Calculated properties

Calculations on BNiRh₂Sc in P4/mmm with HSE06 yield a D(E) averaged from about 0.4 eV below to about 0.4 eV above EF of 0.055 states/eV per atom.
Calculations on a (101)-oriented Mg₄Sr surface in I4/m (12.8 Å thick film) with PBEsol yield a theoretical energy gap of 0.0 eV.